We ran r²SCAN on Al1 As1 Ga3 N3 (Cm, no. 8) and found that its Ga–neighbour distance averaged over the 2 closest atoms is 2.003 Å and its Al–neighbour distance averaged over the 2 closest atoms is 1.942 Å. We ran r²SCAN on Al3 As1 Ga1 N2 Sb1 (Pmm2, no. 25) and found that its Ga–neighbour distance averaged over the 2 closest atoms is 2.650 Å. We ran r²SCAN on La3Y3InGa2Ge3 (C2) and found that its Ga–neighbour distance averaged over the 2 closest atoms is 2.648 Å and its In–neighbour distance averaged over the 2 closest atoms is 2.779 Å.